Simulation summary

DD-RSH-CAM gives a N interstitial in zincblende AlP a distance between N and its nearest neighbor P in the +2 charge state of 1.64 Å, a distance between N and its nearest neighbor P in the +1 charge state of 1.61 Å, a distance between N and its nearest neighbor P in the 0 charge state of 1.65 Å and a distance between N and its nearest neighbor P in the -1 charge state of 1.71 Å.